When OsVSb in F-43m is calculated with DFT-r2SCAN, the computed min. direct gap is 1.25 eV.
When yttrium metaborate (YB3O6) in Pbcn is calculated with DFT-r2SCAN, the high-frequency relative permittivity is 3.09.
When NaLiN6 in C2/m is calculated with r2SCAN+rVV10, the volume per atom is 12.0 A^3/atom.
We ran DFT-r2SCAN on K2Li2TiSe4 in C222 and found that its density is 3.23 g/cm3, its decomposition energy ΔEd (compound minus competing phases) is 5 meV atom⁻¹ and its atomisation energy per atom is 3.63 eV atom⁻¹.
We ran r2SCAN, for the best-conducting or the mean polarisation on In3MgLi2 in Pmma (wavelength: 190, thickness: 10) and found that its energy of the first plasmon for the polarisation of highest conductivity or averaged over polarisations is 11.53 eV.
When CaLiSb in Pnma is calculated with DFT-r2SCAN, the static k value is 16.7.
When V3K5F20 in P-1 is calculated with DFT-r2SCAN, the volume per atom is 14.4 A^3/atom.
When SnPtRh2 in P4/mmm is calculated with DFT-r2SCAN, the E_f is -0.33 eV atom⁻¹.
When Pb2IBr2Cl in Pmc2_1 is calculated with optB88-vdW, the volume per atom is 31.6 A^3/atom.
We ran r2SCAN, at 300 K with vibrations on Na3TbB2O6 in P2_12_12_1 and found that its r2SCAN volume at 300 K including vibrational effects is 12.49 A^3/atom.
When Cd4Ca3 in I4/mmm is calculated with DFT-PBE, the net magnetization is 0.00 Bohr magnetons per atom.
When W2NaO6 in P4/m is calculated with DFT-r2SCAN, the volume per atom is 12.7 A^3/atom.
When cadmium chloride (CdCl2) in R-3m is calculated with r2SCAN+rVV10, the E_f is -1.43 eV atom⁻¹. Experimentally, CdCl2 (R-3m) has a formation enthalpy of -391.5 kJ/mol (298 K).
We ran r2SCAN, from the optical spectrum on ScNiSi3 in Cmmm and found that its Drude plasma energy ħω_p is 4.20 eV.
When silver selenite (Ag2SeO3) in P31m is calculated with r2SCAN+rVV10, the E_f is -0.44 eV atom⁻¹. In the lab, Ag2SeO3 (P21/c) shows a formation enthalpy of -363.44 kJ/mol (298.15 K, solution calorimetry).
When Al3Zn2Sb3Se2 in Imm2 is calculated with DFT-HSE06, the computed band gap is 1.57 eV.